orthorhombic lanthanum borate; r²SCAN; elastic constant (C44) 63.8 GPa; elastic constant (C55) 62.9 GPa; elastic constant (C66) 41.5 GPa
LaYO3 (lanthanum yttrium oxide) (No. 5); r²SCAN; elastic constant (C11) 199 GPa; elastic constant (C12) 99.6 GPa; elastic constant (C13) 89.1 GPa; elastic constant (C22) 184 GPa; elastic constant (C23) 103 GPa; elastic constant (C33) 202 GPa
Sc2ZrRh3 (No. 123); r²SCAN; elastic constant (C11) 169 GPa; elastic constant (C12) 117 GPa; elastic constant (C13) 150 GPa; elastic constant (C33) 164 GPa; elastic constant (C44) 52.8 GPa; elastic constant (C66) 54.9 GPa
Cu6ScO8 (No. 225); r²SCAN; elastic constant (C11) 204 GPa; elastic constant (C12) 126 GPa; elastic constant (C44) 45.6 GPa